{"formula": "tetragonal InNi₂La₂", "sg": "P4/mbm, no. 127", "xc": "r2SCAN", "number of 5s electrons per indium atom in filled states": 1.2, "centre of gravity of the occupied In 5s states with respect to the Fermi energy [eV]": -5.58, "number of 5p electrons per indium atom in filled states": 2.1, "centre of gravity of the occupied In 5p states with respect to the Fermi energy [eV]": -1.89}
{"formula": "tetragonal Pd₃IrSr₂As₄", "sg": "P4̄m2, no. 115", "xc": "r2SCAN", "spontaneous magnetization [T]": 0.013, "DOS spin polarization at EF [%]": 5}
{"formula": "monoclinic NpLa₂O₆", "sg": "C2/m, no. 12", "xc": "r2SCAN", "net magnetic moment μ [μ_B/atom]": 0.1}
{"formula": "hexagonal Ag₃Mg₂Sr", "sg": "P6/mmm, no. 191", "xc": "r2SCAN", "real part ε1 of the complex permittivity for 633 nm light": -15, "imaginary permittivity ε″ at 633 nm": 4.4}
{"formula": "CsCl-type LuCd", "sg": "Pm-3m", "xc": "r2SCAN", "DOS at the Fermi level [per eV per atom]": 0.60}
{"formula": "GeTeSe", "sg": "P1", "xc": "r²SCAN+rVV10", "C24 [GPa]": 3.3, "C25 [GPa]": 0.3, "C26 [GPa]": 1.2, "C34 [GPa]": -3.1, "C35 [GPa]": 2.5, "C36 [GPa]": -1.3}
{"formula": "C12H11N5O6S", "sg": "P-1", "xc": "r²SCAN+rVV10", "H–N nearest-neighbor distance [Å]": 1.03, "C–H nearest-neighbor distance [Å]": 1.08, "C–O nearest-neighbor distance [Å]": 1.22, "O–N nearest-neighbor distance [Å]": 1.22, "C–N nearest-neighbor distance [Å]": 1.33, "dNN(C–C) [Å]": 1.38}
{"formula": "orthorhombic Zn₂ZrSc", "sg": "Cmcm, no. 63", "xc": "r2SCAN", "Sc-site Vzz [×10²¹ V/m²]": 0.95, "η of the EFG at Sc": 0.70, "absolute value of eQV_zz/h at the scandium nucleus [MHz]": 5.05, "position of the highest-frequency peak in the scandium NQR spectrum [MHz]": 1.03, "Zr-site Vzz [×10²¹ V/m²]": -2.18, "η of the EFG at Zr": 0.02}
{"formula": "BaCeCuS4", "sg": "P21/m", "xc": "r2SCAN", "Cu–S nearest-neighbor distance [Å]": 2.25, "Ce–S nearest-neighbor distance [Å]": 2.72, "Ba–S nearest-neighbor distance [Å]": 3.12}
{"formula": "Y3MgAl2", "sg": "P-3m1", "xc": "r2SCAN", "real part ε1 of the complex permittivity for 633 nm light": 1.4, "imaginary permittivity ε″ at 633 nm": 28}
{"formula": "monoclinic Na₂CoAsO₇C", "sg": "P2₁/m, no. 11", "xc": "r²SCAN+U", "b-axis hole effective mass [mₑ]": 2.1, "hole effective mass along the a axis [mₑ]": 14}
{"formula": "PdAgZn2", "sg": "P4/mmm", "xc": "r2SCAN", "mean Bader atomic volume of palladium [Å^3]": 17.1, "mean Bader atomic volume of silver [Å^3]": 17.7, "mean Bader atomic volume of zinc [Å^3]": 12.1}
{"formula": "orthorhombic Li₂SbAsS₄", "sg": "Imma, no. 74", "xc": "r2SCAN", "computed direct gap Eg,dir with spin-orbit coupling included [eV]": 1.66}
{"formula": "triclinic C₁₃H₇Cl₃O₃", "sg": "P1̄, no. 2", "xc": "r²SCAN+rVV10", "energy separation ΔE to the next valence band [eV]": 0.01}
{"formula": "cubic NpNiRa₂O₆", "sg": "Fm3̄m, no. 225", "xc": "r²SCAN+U", "mean Bader atomic volume of radium [Å^3]": 24.6, "mean Bader atomic volume of nickel [Å^3]": 9.3, "mean Bader atomic volume of neptunium [Å^3]": 13.4, "mean Bader atomic volume of oxygen [Å^3]": 12.9}
{"formula": "rhombohedral TiMoP₃O₁₂", "sg": "R3c, no. 161", "xc": "r²SCAN+U", "Ti-site Vzz [×10²¹ V/m²]": 0.73, "η of the EFG at Ti": 0.00, "absolute value of eQV_zz/h at the titanium nucleus [MHz]": 4.35, "position of the highest-frequency peak in the titanium NQR spectrum [MHz]": 0.933, "Mo-site Vzz [×10²¹ V/m²]": -16.2, "η of the EFG at Mo": 0.00}